Computed values

| Compound | Symmetry | Method | Result |
|---|---|---|---|
| CTiV | P3m1, #156 | optB88-vdW | density of states within about 0.2 eV of the Fermi level 1.087 states/eV per atom; mean Fermi velocity 2.192 10⁵ m/s |
| ordered Cd₀.₅Zn₀.₅O | P3m1, #156 | HSE06+D3(BJ) | calculated band gap 1.47 eV |